Calculated properties

Compound; Functional; Result
film of P-3m1 MgO2H2(0001) on R-3m B6P(01-12); r2SCAN+rVV10; "work of separation 0.291 J m⁻²; minimum distance across the interface d_min 2.44 Å; potential step due to the interface dipole -0.454 eV"
film of F-43m SiC(110) on Fm-3m SrSe(100), coincidence cell 2; r2SCAN+rVV10; "work of separation 1.40 J m⁻²; minimum distance across the interface d_min 2.57 Å; potential step due to the interface dipole 2.19 eV"
I4/mmm NbPd3(001) on Fm-3m TiN(100); r2SCAN+rVV10; "work of separation 2.43 J m⁻²; minimum distance across the interface d_min 2.16 Å; contact potential 1.95 eV"
film of Fd-3m MgCu2(100) on Pm-3m ZrRu(100); r2SCAN+rVV10; "work of separation 3.30 J m⁻²; minimum distance across the interface d_min 2.35 Å; contact potential 0.223 eV"